DFT results

BaCu2Ga (space group R-3m) | DFT-r2SCAN | mean Bader basin volume (Ba): 30.5 Å³ | mean Bader basin volume (Cu): 18.5 Å³ | mean Bader basin volume (Ga): 22.3 Å³
spinel CdCr2Se4 (space group Fd-3m) | DFT-r2SCAN | field gradient's asymmetry (Se): 0.00
monoclinic NaMg₃(HAsO₄)₂(AsO₄) (space group C2/c) | r2SCAN shifted to the HSE06 gap | refractive index at long wavelengths: 1.67 | electronic permittivity: 2.79 | refractive index at 589 nm: 1.69 | birefringence at long wavelengths: 0.042 | birefringence at 589 nm: 0.043 | Abbe number: 60
trigonal KYGeCl₆ (space group P3̄1c) | r2SCAN+rVV10 | elastic constant (C11): 37.5 GPa | elastic constant (C12): 24.5 GPa | elastic constant (C13): 13.3 GPa | elastic constant (C33): 16.8 GPa | elastic constant (C44): 8.8 GPa | elastic constant (C15): 3.6 GPa
rhombohedral LaAl(BO₃)₂ (space group R3̄) | DFT-r2SCAN | shear modulus: 61.7 GPa | Young's modulus: 164 GPa | Poisson ratio: 0.33 | density: 4.46 g/cm³ | hydrostatic bulk modulus: 154 GPa | universal anisotropy index: 3.1
monoclinic C₈H₄Br₆ (space group C2/c) | r2SCAN+rVV10 | elastic constant (C46): 2.5 GPa
Ni8Pt2Si (space group C2/m) | r2SCAN + SOC | magnetic anisotropy constant: 2.11 MJ/m³ | magnetic anisotropy energy: 0.21 meV per magnetic atom | magnetic anisotropy field: 12 T | magnetic hardness parameter: 3.78 | bound on the energy product: 37 kJ/m³ | spin magnetisation: 0.43 T
orthorhombic RbLaBeSe₃ (space group Cmcm) | r2SCAN+rVV10 | energy above hull: 81 meV/atom | cohesive energy: 4.47 eV/atom | density: 4.40 g/cm³
rhombohedral BaY₂Mg₉ (space group R3̄m) | DFT-r2SCAN | log moment slope with log volume: 2.83 | hydrostatic bulk modulus: 36.2 GPa
hexagonal MoTeSe (space group P6₃mc) | r2SCAN+rVV10 | volume: 23.0 Å³ per atom
monoclinic TlCuMnS₃ (space group P2₁/m) | DFT-r2SCAN | sizes of spin moments (with spin-orbit coupling, Mn): 3.31 μB | net spin moment (with spin-orbit coupling): 3.13 μB per formula unit
LiSr2Nb3O10 (space group C2) | DFT-r2SCAN | electron density of states mass: 1.0 m_e | effective density of conduction states at 300 K: 2.5e+19 per cm³ | distance to the next conduction band: 0.43 eV | hole mass: 3.7 m_e | hole density of states mass: 6.0 m_e | effective density of valence states at 300 K: 3.7e+20 per cm³